First-principles data

cerium-doped Hf0.5Zr0.5O2 in the polar Pca2_1 phase, Ce on 6.25% of cation sites (fully relaxed, single Hf15Zr15Ce2O64 SQS) was studied in HSE06 (remark: not checked against measurements), where its theoretical energy gap (counting any defect levels) equals 4.11 eV. Within r2SCAN+rVV10, Sr-doped tetragonal (P42/nmc) HfO2 with Sr on 3.12% of cation sites and compensating vacancies on 1.56% of O sites (coherent with the (111) plane of the polar phase at -3% biaxial strain, in its own most stable orientation, one SQS supercell (Hf31SrO63)) (remark: not checked against measurements; the tetragonal cell is distorted, and is tetragonal only on average) is found to have a theoretical energy gap (counting any defect levels) of 4.44 eV. antipolar orthorhombic (Pbca) Hf0.5Zr0.5O2 co-doped with 12.5 cat.% La and 12.5 cat.% Nb (fully relaxed, single Hf12Zr12La4Nb4O64 SQS) was studied in LDA (remark: not checked against measurements), where its theoretical energy gap (counting any defect levels) equals 2.67 eV. wz-AlN:Ca,Hf with 8.33% Ca and 8.33% Hf as percentages of all cation sites ((0001) film, equibiaxial strain +3%, one SQS realization, cell contents Al40Ca4Hf4N48) was studied in PBEsol (remark: the same calculation in HSE06 missed its lab check), where its theoretical energy gap (counting any defect levels) equals 2.50 eV. Within HSE06 on r2SCAN+rVV10 geometries, perovskite SrTiO3 with 7 Hf for Ti in 8 formula units (one quasi-random cell, stress-free, space group P-1) (remark: not checked against measurements) is found to have a theoretical energy gap of 4.77 eV. Hf0.5Zr0.5O2 (polar orthorhombic Pca2₁) doped with Sc on 6.25% of the cation sublattice and charge-balanced by vacancies on 1.56% of O sites ((001) film, equibiaxial strain 0%, one SQS realization, cell contents Hf15Zr15Sc2O63) was studied in HSE06 on r2SCAN+rVV10 geometries (remark: not checked against measurements), where its theoretical energy gap (counting any defect levels) equals 5.02 eV. Within HSE06 on r2SCAN+rVV10 geometries, In-doped tetragonal (P42/nmc) ZrO2 with In on 6.25% of cation sites and compensating vacancies on 1.56% of O sites (coherent with the (111) plane of the polar phase at -2% biaxial strain, in its own most stable orientation, one SQS supercell (Zr30In2O63)) (remark: not checked against measurements) is found to have a theoretical energy gap (counting any defect levels) of 5.27 eV. Within HSE06 on r2SCAN+rVV10 geometries, O-doped rock-salt (Fm3̄m) Al0.67Sc0.33N with 6.25% O on the anion sublattice and 2.08% charge-compensating vacancies on the cation sublattice (fully relaxed, single Al31Sc16N45O3 SQS) (remark: this method missed its lab check) is found to have a theoretical energy gap (counting any defect levels) of 2.55 eV. Within HSE06 on r2SCAN+rVV10 geometries, defect-pyrochlore-structured SrTiO3 (stress-free, space group Fd-3m) (remark: not checked against measurements; the defect-pyrochlore cell's phonons weren't tested) is found to have a theoretical energy gap of 0.92 eV. tetragonal (P42/nmc) HfO2 with Ca on 3.12% of the cation sites and compensating vacancies on 1.56% of the O sites (clamped to the polar phase's (111) plane at -3% biaxial strain, in its own lowest orientation, one quasi-random Hf31CaO63 cell) was studied in HSE06 on r2SCAN+rVV10 geometries (remark: not checked against measurements; the tetragonal cell is distorted, and is tetragonal only on average), where its theoretical energy gap (counting any defect levels) equals 5.55 eV. Within HSE06 on r2SCAN+rVV10 geometries, monoclinic (P21/c) ZrO2 with Al on 12.5% of the cation sites and Ta on 12.5% of the cation sites (stress-free, one quasi-random Zr24Al4Ta4O64 cell) (remark: not checked against measurements) is found to have a theoretical energy gap (counting any defect levels) of 4.92 eV. HfO2:In,Ta (6.25 and 6.25 cat%, respectively) in the monoclinic P21/c phase (fully relaxed, single Hf28In2Ta2O64 SQS) was studied in HSE06 (remark: not checked against measurements), where its theoretical energy gap (counting any defect levels) equals 5.25 eV.